Within DFT-PBEsol, LaInBiSb (space group P21/m) is found to have a phonon-limited resistivity along the most conductive direction at 300 K, including spin-orbit coupling of 22.76 μΩ cm, a resistivity anisotropy ρ_max/ρ_min with SOC of 7.28, an electrical resistivity due to phonon scattering at 77 K in the Ziman approximation, with spin-orbit interaction of 6.92 μΩ cm, a relative temperature coefficient of the electron-phonon resistivity, d(ln ρ)/dT, at 300 K with spin-orbit coupling (SOC) of 0.343 % per K, a Drude momentum relaxation time at T = 300 K including spin–orbit interaction of 13.9 fs and a plasma frequency (PBEsol+SOC) of 3.28 eV.

Hf3RuOs2 (space group P-3m1) was studied in DFT-PBEsol, where its phonon-limited resistivity along the most conductive direction at 300 K, including spin-orbit coupling equals 4.54 μΩ cm, its resistivity anisotropy ρ_max/ρ_min with SOC equals 1.00, its electrical resistivity due to phonon scattering at 77 K in the Ziman approximation, with spin-orbit interaction equals 0.65 μΩ cm, its relative temperature coefficient of the electron-phonon resistivity, d(ln ρ)/dT, at 300 K with spin-orbit coupling (SOC) equals 0.365 % per K, its Drude momentum relaxation time at T = 300 K including spin–orbit interaction equals 57.6 fs and its plasma frequency (PBEsol+SOC) equals 4.33 eV.